Calculated properties

Ti3Ir2NiIn2Si (Amm2), ordered Pm structure with 30% unlike-atom pairs by r2SCAN meta-GGA -> atomic volume 15.6 Å3/atom
YGeTaO6 (P312), -3% biaxial strain parallel to (0001), zero out-of-plane strain by HSE06 hybrid DFT -> onset of the high-absorption region (α ≥ 10/μm) 6.128 eV, R(589 nm) 10.93 %, refractive index at 589 nm 1.988, extinction coefficient at 589 nm 0.000, refractive index at 193 nm 2.839, extinction coefficient at 193 nm 0.454
Fe2CoNi5 (Pmmm) by PET-OMat-S (machine-learned potential) -> atomic volume 11.0 Å3/atom
Sc2Ru3Co (R-3m) by r2SCAN meta-GGA -> bulk modulus B 183 GPa
Pt4AuCu5 (P4/mmm) by EAM (force field) -> lowest zone-centre optic mode frequency (negative when imaginary) 37.09 cm-1
TiRuAl2 (F-43m), under biaxial strain of +0.75% in the (111) plane by MVS -> direction-averaged hole mass mh (harmonic mean) 0.615 m₀
U2Rh2Ga (P4/mbm) by HSE06 hybrid DFT -> computed E_gap 0.00 eV
SrHfSn2O6 (F-43m) by r2SCAN meta-GGA -> computed E_gap 3.28 eV
SrMgCdSi2 (P42/mmc) by PET-OMat-S (machine-learned potential) -> Hill shear modulus 30.07 GPa, Hill Young's modulus EH 75.57 GPa, C11 95.65 GPa, C12 18.28 GPa, C13 35.89 GPa, C33 96.21 GPa
Pr2CrGa2 (C2/m) by DFT (PBE) -> atomic volume 24.2 Å3/atom
WMoRuCo (Pmm2) by vdW-DF-cx -> density of electronic states g(E) within roughly 0.2 eV on either side of the Fermi level 1.058 states/eV per atom, Fermi velocity averaged over the Fermi surface 3.522 10⁵ m/s
TaSn3Se8 (P-3m1) by r2SCAN+D3(BJ) -> density of electronic states g(E) within roughly 0.4 eV on either side of the Fermi level 0.207 states/eV per atom
In2Se (P-3m1) by N12-SX (remark: doubtful) -> Fermi velocity averaged over the Fermi surface 9.355 10⁵ m/s
Tl2NbBr6 (C2/m) by r2SCAN meta-GGA -> atomic volume 31.8 Å3/atom
Hf3CdHg2Ga6 (C2/m), at 3 GPa by PET-MAD-S 1.6 (machine-learned potential) -> atomic volume 17.5 Å3/atom
Ti2Re2S3Te5 (P3m1) by r2SCAN+rVV10 (remark: doubtful) -> maximum atom-resolved spin moment 0.787 μ_B
Na2CN2 (C2/m) by RPA@r2SCAN (remark: doubtful: it includes the strain energy of another functional's geometry) -> enthalpy of formation -0.53 eV per atom
PbHg3Te4 (Amm2) by DFT (PBEsol) -> enthalpy of formation -0.11 eV per atom
CH4N2Se (P-421m), under biaxial strain of +1% in the (001) plane by r2SCAN+D4 (remark: doubtful) -> direction-averaged hole mass mh (harmonic mean) 2.313 m₀
Y2ZnSnO6 (C2/m), under 5 GPa by DFT (PBEsol) -> atomic volume 11.9 Å3/atom
MnRh5Cu2 (I4/mmm) by PBEsol+DMFT -> largest screened d-shell local moment in the paramagnetic phase 3.239 μ_B, largest instantaneous d-shell magnetic moment 3.521 μ_B
Cs2LiNF6 (Fm-3m) by WC -> atomic volume 14.3 Å3/atom
In2Cu3SnSb3 (Cm), +3% uniaxial strain along [010] by vdW-DF-cx -> computed E_gap 0.00 eV
TaN (P-62m), +1.2% shear strain between [1-100] and [11-20] by mBEEF -> density of electronic states g(E) within roughly 0.2 eV on either side of the Fermi level 0.095 states/eV per atom